formula  symmetry  case  theory  formation energy per atom [eV/atom]
As2 Na1 Pr1 Rb2  P-4m2  -  DFT-r2SCAN  -0.90
Ca1 Fe1 N2 Na1  P212121  -  DFT-r2SCAN  -0.42
Ni2 Te2 Zr1  P-4m2  NSP calculation  DFT-r2SCAN  -0.60
Ag3 F2  C2/m  -  DFT-HSE06  -0.89
Mn3 Se4  C2/m  -  DFT-r2SCAN  -0.80
Cu1 F6 Fe1  P21/c  -  DFT-r2SCAN  -2.16
B4 Gd1 O12 Ti3  R32  -  DFT-r2SCAN  -2.96
Cl3 H4 P1  P-1  -  r2SCAN+D4  -0.47